formula & space group & functional & remark & result & observed \\
\hline
tetragonal ordered Mg0.2Cd0.8O & No. 87 & SevenNet-0 (machine-learned potential) & - & Voigt–Reuss–Hill shear modulus 46.83 GPa; Young's modulus (Voigt–Reuss–Hill average) 126.0 GPa; C11 186.5 GPa; C12 107.1 GPa; C13 111.4 GPa; C33 193.1 GPa & - \\
orthorhombic V4CN3 & No. 35 & PET-OMat-S (machine-learned potential) & - & Voigt–Reuss–Hill shear modulus 247.5 GPa; Young's modulus (Voigt–Reuss–Hill average) 593.6 GPa; Hill-averaged Poisson ratio 0.199; isotropic aggregate VP 10.38 km s⁻¹; isotropic aggregate VS 6.359 km s⁻¹; Debye temperature from elastic constants 1014 K & - \\
LaAgMg5 & P4/mmm & PET-OMAD-S (machine-learned potential) & - & Voigt–Reuss–Hill shear modulus 20.16 GPa; Young's modulus (Voigt–Reuss–Hill average) 51.52 GPa; C11 58.92 GPa; C12 27.81 GPa; C13 26.79 GPa; C33 67.71 GPa & - \\
monoclinic Pb3BeS4 & No. 12 & PET-OMat-S (machine-learned potential) & - & Voigt–Reuss–Hill shear modulus 14.53 GPa; Young's modulus (Voigt–Reuss–Hill average) 36.16 GPa; Hill-averaged Poisson ratio 0.244; isotropic aggregate VP 2.722 km s⁻¹; isotropic aggregate VS 1.583 km s⁻¹; Debye temperature from elastic constants 174.0 K & - \\
monoclinic CdAuKS2 & No. 13 & MACE-MPA-0 (machine-learned potential) & doubtful: it relaxed to a cell whose proportions differ from the given one's by over 8% & Voigt–Reuss–Hill shear modulus 5.81 GPa; Young's modulus (Voigt–Reuss–Hill average) 15.71 GPa; Hill-averaged Poisson ratio 0.353; isotropic aggregate VP 2.284 km s⁻¹; isotropic aggregate VS 1.089 km s⁻¹; Debye temperature from elastic constants 120.1 K & - \\
tetragonal La2EuO4I & No. 123 & GGA-PBEsol & - & Voigt–Reuss–Hill shear modulus 30.60 GPa; Young's modulus (Voigt–Reuss–Hill average) 78.16 GPa; C11 147.2 GPa; C12 53.20 GPa; C13 26.54 GPa; C33 67.84 GPa & - \\
tetragonal CuSrSeF & No. 129 & PET-OMAD-S (machine-learned potential) & - & Voigt–Reuss–Hill shear modulus 30.12 GPa; Young's modulus (Voigt–Reuss–Hill average) 78.08 GPa; C11 126.2 GPa; C12 30.22 GPa; C13 47.32 GPa; C33 79.22 GPa & - \\
tetragonal InYOSe2 & No. 129 & MACE-MPA-0 (machine-learned potential) & - & Voigt–Reuss–Hill shear modulus 30.98 GPa; Young's modulus (Voigt–Reuss–Hill average) 80.58 GPa; C11 118.9 GPa; C12 38.84 GPa; C13 50.87 GPa; C33 88.95 GPa & - \\
Zr2As & I4/mmm & PET-OMat-S (machine-learned potential) & - & Voigt–Reuss–Hill shear modulus 58.96 GPa; Young's modulus (Voigt–Reuss–Hill average) 152.0 GPa; C11 181.0 GPa; C12 110.2 GPa; C13 68.59 GPa; C33 224.0 GPa & - \\
cubic Pb6SiO8 & No. 216 & MACE-MPA-0+D3(BJ) (machine-learned potential) & - & Voigt–Reuss–Hill shear modulus 18.99 GPa; Young's modulus (Voigt–Reuss–Hill average) 48.44 GPa; C11 54.03 GPa; C12 26.97 GPa; C44 23.83 GPa; maximum zone-centre phonon frequency ω_max of the modelled cell 810.9 cm^-1 & - \\
KNaCu2TeSe & C2/m & PET-OMAD-S+D3(BJ) (machine-learned potential) & - & Voigt–Reuss–Hill shear modulus 27.95 GPa; Young's modulus (Voigt–Reuss–Hill average) 68.82 GPa; maximum zone-centre phonon frequency ω_max of the modelled cell 231.2 cm^-1; formation energy referenced to the P-3m1 phases of KNaCu2Te2 and KNaCu2Se2 9.465 meV per atom; Hill-averaged Poisson ratio 0.231; isotropic aggregate VP 3.979 km s⁻¹ & - \\
Mg2CuAlSe4 & I-42m & PET-OMAD-S (machine-learned potential) & - & Voigt–Reuss–Hill shear modulus 19.30 GPa; Young's modulus (Voigt–Reuss–Hill average) 51.91 GPa; C11 70.69 GPa; C12 47.34 GPa; C13 47.70 GPa; C33 74.75 GPa & - \\
monoclinic ordered InTe0.75S0.25 & No. 6 & PET-MAD-S 1.6 (machine-learned potential) & doubtful: it relaxed to a cell whose proportions differ from the given one's by over 8% & Voigt–Reuss–Hill shear modulus 15.95 GPa; Young's modulus (Voigt–Reuss–Hill average) 39.10 GPa; maximum zone-centre phonon frequency ω_max of the modelled cell 283.0 cm^-1; formation energy referenced to the Pnnm phases of InS and InTe 26.68 meV per atom; Hill-averaged Poisson ratio 0.226; isotropic aggregate VP 2.768 km s⁻¹ & - \\
CsZnSbBr6 & P312 & PET-OMat-S (machine-learned potential) & - & Voigt–Reuss–Hill shear modulus 4.55 GPa; Young's modulus (Voigt–Reuss–Hill average) 12.10 GPa; C11 23.41 GPa; C12 12.08 GPa; C13 7.89 GPa; C33 12.43 GPa & - \\
hexagonal CoTi3Zr3Se2 & No. 189 & SevenNet-0 (machine-learned potential) & - & Voigt–Reuss–Hill shear modulus 22.19 GPa; Young's modulus (Voigt–Reuss–Hill average) 62.15 GPa; C11 113.8 GPa; C12 94.38 GPa; C13 91.66 GPa; C33 162.9 GPa & - \\
rocksalt SnSe & No. 225 & r²SCAN & - & Voigt–Reuss–Hill shear modulus 32.02 GPa; Young's modulus (Voigt–Reuss–Hill average) 79.94 GPa; C11 135.7 GPa; C12 11.48 GPa; C44 19.86 GPa; maximum zone-centre phonon frequency ω_max of the modelled cell 80.25 cm^-1 & SnSe (Pnma): shear modulus 9.7 GPa (ultrasonic pulse echo); SnSe (α, Pnma): Young's modulus 39 GPa \\
tetragonal RuIrCaSi2 & No. 119 & PET-OMAD-S (machine-learned potential) & - & Voigt–Reuss–Hill shear modulus 73.57 GPa; Young's modulus (Voigt–Reuss–Hill average) 185.4 GPa; C11 249.2 GPa; C12 87.53 GPa; C13 83.60 GPa; C33 170.3 GPa & - \\
cubic TlIrNbLi & No. 216 & PET-OMat-S (machine-learned potential) & - & Voigt–Reuss–Hill shear modulus 55.15 GPa; Young's modulus (Voigt–Reuss–Hill average) 147.4 GPa; C11 194.0 GPa; C12 127.9 GPa; C44 77.70 GPa; Hill-averaged Poisson ratio 0.336 & - \\
rhombohedral ordered Hg0.25Zn0.75Se0.25Te0.75 & No. 160 & Stillinger-Weber (force field) & - & Voigt–Reuss–Hill shear modulus 20.18 GPa; Young's modulus (Voigt–Reuss–Hill average) 53.88 GPa; C11 78.16 GPa; C12 39.88 GPa; C13 40.19 GPa; C33 93.60 GPa & - \\
tetragonal AlRu2Mo & No. 123 & PET-OMAD-S (machine-learned potential) & - & Voigt–Reuss–Hill shear modulus 117.3 GPa; Young's modulus (Voigt–Reuss–Hill average) 304.4 GPa; C11 344.6 GPa; C12 200.2 GPa; C13 201.9 GPa; C33 363.4 GPa & - \\
monoclinic ordered CdSiP1.5As0.5 & No. 5 & MACE-MPA-0 (machine-learned potential) & - & Voigt–Reuss–Hill shear modulus 28.88 GPa; Young's modulus (Voigt–Reuss–Hill average) 76.80 GPa; Hill-averaged Poisson ratio 0.329; isotropic aggregate VP 5.237 km s⁻¹; isotropic aggregate VS 2.642 km s⁻¹; Debye temperature from elastic constants 312.3 K & - \\
rhombohedral ordered Hg0.75Mg0.25Se & No. 160 & GGA-PBEsol & - & Voigt–Reuss–Hill shear modulus 14.14 GPa; Young's modulus (Voigt–Reuss–Hill average) 38.76 GPa; C11 75.52 GPa; C12 41.77 GPa; C13 35.15 GPa; C33 75.36 GPa & - \\
tetragonal Sn2AgMgSr & No. 119 & SevenNet-l3i5 (machine-learned potential) & - & Voigt–Reuss–Hill shear modulus 12.26 GPa; Young's modulus (Voigt–Reuss–Hill average) 33.37 GPa; C11 56.50 GPa; C12 26.07 GPa; C13 33.53 GPa; C33 62.59 GPa & - \\
Ca2Zn3Si & R-3m & MACE-MPA-0 (machine-learned potential) & - & Voigt–Reuss–Hill shear modulus 35.27 GPa; Young's modulus (Voigt–Reuss–Hill average) 89.00 GPa; C11 115.8 GPa; C12 40.23 GPa; C13 40.40 GPa; C33 90.06 GPa & - \\
triclinic ZnMg3Cd2Te6 & No. 1 & SevenNet-0 (machine-learned potential) & - & Voigt–Reuss–Hill shear modulus 11.37 GPa; Young's modulus (Voigt–Reuss–Hill average) 30.86 GPa; maximum zone-centre phonon frequency ω_max of the modelled cell 247.9 cm^-1; formation energy referenced to the Imm2 phases of CdZn2Te3 and CdMg2Te3 0.189 meV per atom; Hill-averaged Poisson ratio 0.357; isotropic aggregate VP 3.348 km s⁻¹ & - \\
Mg2ZnCdO4 & I-4 & MACE-MPA-0 (machine-learned potential) & - & Voigt–Reuss–Hill shear modulus 34.55 GPa; Young's modulus (Voigt–Reuss–Hill average) 93.01 GPa; maximum zone-centre phonon frequency ω_max of the modelled cell 499.5 cm^-1; formation energy referenced to the I-42d phases of MgCdO2 and MgZnO2 11.61 meV per atom; Hill-averaged Poisson ratio 0.346; isotropic aggregate VP 5.690 km s⁻¹ & - \\
triclinic Pb2BeMgP2As2 & No. 1 & GGA-PBEsol & - & Voigt–Reuss–Hill shear modulus 26.11 GPa; Young's modulus (Voigt–Reuss–Hill average) 67.78 GPa; maximum zone-centre phonon frequency ω_max of the modelled cell 557.6 cm^-1; Hill-averaged Poisson ratio 0.298; isotropic aggregate VP 4.025 km s⁻¹; isotropic aggregate VS 2.159 km s⁻¹ & - \\
rhombohedral RuLiCl6 & No. 148 & HSE & not the ground state & Voigt–Reuss–Hill shear modulus 7.09 GPa; Young's modulus (Voigt–Reuss–Hill average) 18.04 GPa; C11 21.14 GPa; C12 6.58 GPa; C13 8.61 GPa; C33 32.67 GPa & - \\
hexagonal Ga3ZnY3Ge2 & No. 189 & MACE-MPA-0 (machine-learned potential) & - & Voigt–Reuss–Hill shear modulus 27.16 GPa; Young's modulus (Voigt–Reuss–Hill average) 72.24 GPa; C11 93.47 GPa; C12 64.31 GPa; C13 45.96 GPa; C33 140.4 GPa & - \\
KYIn2Cl6 & R3 & PET-OMAD-S (machine-learned potential) & - & Voigt–Reuss–Hill shear modulus 4.13 GPa; Young's modulus (Voigt–Reuss–Hill average) 11.39 GPa; C11 25.05 GPa; C12 20.49 GPa; C13 11.78 GPa; C33 15.65 GPa & - \\
tetragonal PdHf2 & No. 139 & GGA-PBEsol & - & Voigt–Reuss–Hill shear modulus 61.76 GPa; Young's modulus (Voigt–Reuss–Hill average) 162.9 GPa; C11 239.1 GPa; C12 101.2 GPa; C13 125.5 GPa; C33 175.9 GPa & - \\
trigonal ScYNa2S4 & No. 164 & GGA-PBEsol & - & Voigt–Reuss–Hill shear modulus 28.32 GPa; Young's modulus (Voigt–Reuss–Hill average) 71.89 GPa; C11 111.1 GPa; C12 31.65 GPa; C13 24.67 GPa & - \\